Computed values

Formula; Symmetry; System; Method; Remark; Result
electron-attachment-induced dissociation of gaseous LuF into F⁻ and a neutral lutetium atom; -; -; CCSD(T)//ωB97X-D3(BJ); "not checked against measurements; includes a large, rough spin-orbit shift; an atom's spin-orbit lowering may be too small"; thermodynamic threshold energy at 0 K 4.03 eV
In9Ni4Y11; #65; crystal structure from r2SCAN, cell edges c, a, b in order of increasing length; PBEsol + Boltzmann transport with a constant mean free path; not checked against measurements; "three-axis-averaged transverse orbital Δρ/ρ(0) at Bℓ = 100 T nm (ℓ the mean free path) 4.8 %; three-axis-averaged transverse orbital Δρ/ρ(0) at Bℓ = 1000 T nm (ℓ the mean free path) 100 %; longitudinal orbital magnetoresistance Δρ/ρ at Bℓ = 100 T nm, averaged over three axes 2.1 %; longitudinal orbital magnetoresistance Δρ/ρ at Bℓ = 1000 T nm, averaged over three axes 25 %"
free pair of neutral vanadium and silver atoms; -; lowest state found, impact parameter b = 0, vs. Ecm; scalar-relativistic PBE0; not checked against measurements; "distance of closest approach at 1000 eV 0.601 Å; distance of closest approach at 3000 eV 0.4169 Å"
diamond-cubic Ge; Fd-3m; Mn on Ge's site, net spin 4 μB at charge -1 and 5 μB at charge -2; DD-r2SCAN; such values missed their lab check; "full width at half maximum of the emission band at 0 K for electron capture at charge -1 0.06 eV; spectral width of the emission at T = 0 K (h⁺ capture, initial q = -2) 0.05 eV"
amorphous oxide of In and Ga in the atomic ratio 3:1; -; "O atom (neighbours Ga at 1.89 Å (which has 4 O), In at 2.12 Å (5 O), In at 2.35 Å (7 O), In at 2.48 Å (6 O); 2.51 Å from the defect) at interstitial H (charge -1; as H on metal; nearest metals In at 1.8 Å, In at 1.9 Å, Ga at 2.8 Å, Ga at 3.2 Å and In at 3.5 Å)"; HSE06 ΔSCF on r2SCAN geometries; "not checked against measurements; a learned potential made the glass; usually not the lowest form at this charge; without the cell's charged background, about 0.2 eV higher per unit of positive charge"; O 1s core-level shift (CLS) from the mean O binding energy in the pristine film -0.15 eV
the gas-phase reaction Ga(NEt2)3 → Ga(NHEt)(NEt2)2 + C2H4; -; -; transition-state theory on ωB97M(2)//PBE0-D3(BJ); not checked against measurements; "common logarithm of the unimolecular rate coefficient in the high-pressure limit (s⁻¹), 200 °C -16.8; common logarithm of the unimolecular rate coefficient in the high-pressure limit (s⁻¹), 300 °C -11.5; common logarithm of the unimolecular rate coefficient in the high-pressure limit (s⁻¹), 400 °C -7.8"
HfO2(-111) (monoclinic, hydroxylated, terminal OH 2.3/nm², bridging OH 2.3/nm²); -; "band of the Hf-O stretch of OH bonded to Hf (mixed with the torsion of OH bonded to Hf; one mode per cell) at the reacting site before the step O-H* + SiMe2(NMe2)2 → O-SiMe2(NMe2)* + HNMe2, simulation cell of 1.3 nm²"; rev-vdW-DF2; -; mean bond length ⟨r⟩ of the stretching bonds 2.050 Å
isolated slab with 6 metal-atom layers built from bulk ferroelectric Pca21 ZrO2 in the (010) orientation; -; polarization along c, HCl adsorbed on both sides, 1 per side per 27 Å² surface cell; one-shot HSE06 on r2SCAN+rVV10 orbitals and geometries; "this method missed its lab check; sensitive to the arrangement of H; the k-mesh can miss a band edge"; IP (bulk VBM, average of both sides) 9.02 eV
reaction Mo((CH3)3CN)2(N(CH3)2)(NH2)* → Mo((CH3)3CN)2(N(CH3)2)(NH)* + H* on Mo/N-terminated β-Mo2N(001); -; -; r2SCAN+rVV10//rev-vdW-DF2; "this method puts whole depositions too far uphill; the program warned about an electronic state"; ΔrE for separately adsorbed species 0.31 eV
6-atom Co cluster on TiN(111) terminated by a complete F layer at the positions of the next N layer; -; -; r2SCAN+rVV10; "an idealized termination; this method missed its lab check; reactions weren't searched for, so a lower one may exist"; ΔE (surface-bond-breaking vs lowest-energy intact configuration) -0.99 eV
interfacial Si dangling bond with two Si and one Ge neighbours at HfO2/SiO2 on Si0.75Ge0.25(001) coherently strained to Si; -; 0.4 Å into the Si0.75Ge0.25 from interface 1, the upper (001) face of Si0.75Ge0.25 against SiO2, total charge 0, reaction: among the atoms of Si• + HF, a step that breaks Ge-Si, Hf-F and O-H and forms Si-F and Si-H; LC-ωPBE; "one path at one site in one model; not checked against measurements"; ΔE_rxn 0.97 eV
second intermediate in the aqueous cleavage of the Si-H bond of SiH3-H by OH⁻; -; "3 further explicit waters, etchant at 1 mol/L, associative path; at this point: with the bond broken and a new group on the center"; ωB97M-V/SMD//B3LYP-D4; -; "q_IAO(central Si) 1.01 e; IAO charge on the leaving H -0.51 e; Wiberg bond order of the new Si–O bond 0.78"
aqueous [B(OH)F2-F]⁻; -; before any attack on the bond shown by the dash; B3LYP-D4/C-PCM; -; B–F distance to the leaving group 1.420 Å
CH2CN + F⁻ channel of DEA to gaseous CH2FCN; -; parent molecule: fluoroacetonitrile; CCSD(T)//ωB97X-D3(BJ); not checked against measurements; thermodynamic threshold energy at 0 K 0.85 eV
amorphous In-Ga-Zn-O (In:Ga:Zn = 1:4:1); -; O atom (bonded to 1 In and 2 Ga at 1.83 to 2.16 Å) (the lower in coupling of 2 such), pristine structure from quench run 1; LAK on r2SCAN geometries; "such values missed their lab check; a learned potential made the glass"; ¹⁷O C_Q 3.85 MHz
amorphous InGaZnO4 generated with a cooling rate of 270 K/ps; -; "O atom (neighbours Ga at 1.88 Å (which has 4 O), In at 2.18 Å (6 O), In at 2.26 Å (5 O), In at 2.29 Å (5 O); 2.72 Å from the defect) at an O vacancy (charge 0; the missing O was bonded to 2 In and 2 Zn; nearest metals Zn at 1.5 Å, Zn at 1.9 Å, In at 1.9 Å, In at 2.4 Å and Ga at 3.5 Å)"; LAK ΔSCF on r2SCAN geometries; "not checked against measurements; a learned potential made the glass"; O 1s core-level shift (CLS) from the mean O binding energy in the pristine film 0.07 eV
Cu; #225; Zr on Cu's site at the 1/2⟨110⟩ 60° dislocation, dislocation with b = 1/2⟨110⟩ lying along ⟨110⟩ in the (111) slip plane, defect–image distance 7.6 Å along the line; RPBE on PBEsol geometries; the same calculation in r2SCAN missed its lab check; segregation energy to the dislocation, sign chosen so that positive means attraction 0.43 eV
gas-phase reaction AsH2I → AsH2 + I; -; -; a collision-limit estimate on r2SCAN-D4//PBE0-D3(BJ); not checked against measurements; "upper-bound log10 k(p→∞) at 200 °C, with k in s⁻¹ -5.9; upper-bound log10 k(p→∞) at 300 °C, with k in s⁻¹ -2.2; upper-bound log10 k(p→∞) at 400 °C, with k in s⁻¹ 0.5"
rock-salt Ga0.75Sc0.25N doped with 8.33 at.% Gd (cation basis); -; fully relaxed, single Ga32Sc12Gd4N48 SQS; HSE06 on r2SCAN+rVV10 geometries; "not checked against measurements; 4f levels left out"; "VBM relative to wurtzite, aligned at the anions 0.59 eV; E_CBM − E_CBM(wurtzite), aligned at the anions -0.25 eV"
amorphous In-Ga-Zn oxide (In:Ga:Zn = 2:1:1); -; "In atom (with a share of the trapped electrons; neighbours O at 2.14, 2.28 and 2.31 Å; nearest metal In at 3.00 Å; 2.92 Å from the defect) at an O vacancy holding one H (charge -1; as H on metal; the missing O was bonded to 4 In; nearest metals In at 1.9 Å, In at 2.4 Å, In at 2.7 Å, In at 2.9 Å and In at 3.5 Å)"; DFT (r2SCAN); "such values missed their lab check, which had only other elements; a learned potential made the glass; it may ionize in a larger cell; metals trap two of the electrons, and in HSE06 such forms are almost never as stable as charge +1"; "¹¹⁵In NQCC (C_Q) -287 MHz; asymmetry parameter η of the electric field gradient tensor 0.83"
w-Al0.67Sc0.33N with 4.17% As on the anion sublattice; -; fully relaxed, single Al32Sc16N46As2 SQS; DFT (r2SCAN); not checked against measurements; "a-axis length 3.292 Å; c 5.091 Å"
bare Ru(0001); -; reaction MoCp2H2 → MoH(C5H5)2* + H* (MoCp2H2 = bis(cyclopentadienyl)dihydridomolybdenum), 1.01 nm² cell, gas at 10 Pa; transition-state theory on rev-vdW-DF2//r2SCAN+rVV10; "this method missed its lab check on sticking probabilities; a higher saddle may lie on the way; a lower path may exist; a structure isn't fully relaxed; assumes that the H is carried off; crowded by its periodic images; the adsorbed molecule has a nearly broken bond; with estimated vibrations"; "log10 of the site-normalized net reaction rate in s⁻¹ at 150 °C, with competing channels neglected -5.6; log10 of the site-normalized net reaction rate in s⁻¹ at 250 °C, with competing channels neglected -2.0; log10 of the site-normalized net reaction rate in s⁻¹ at 350 °C, with competing channels neglected 0.4; log10 of the site-normalized net reaction rate in s⁻¹ at 450 °C, with competing channels neglected 2.2"
amorphous In-Ga-Zn-O (In:Ga:Zn = 4:1:1); -; "O atom (bonded to 3 In and 1 Ga; 3.92 Å from the defect) at interstitial H (charge -1; as a hydroxyl; nearest metals In at 2.5 Å, Zn at 2.6 Å, In at 2.7 Å, In at 2.7 Å and In at 3.0 Å)"; HSE06 on r2SCAN geometries; "such values missed their lab check; a learned potential made the glass; it may ionize in a larger cell; metals trap two of the electrons, and in HSE06 such forms are almost never as stable as charge +1; the sign means little, as η is near 1"; ¹⁷O C_Q 1.37 MHz
the gas-phase reaction ReO3(OEt) → ReO3 + OEt; -; -; ωB97M(2)//PBE0-D3(BJ); not checked against measurements; bond strength as the dissociation enthalpy at T = 298 K 409.2 kJ/mol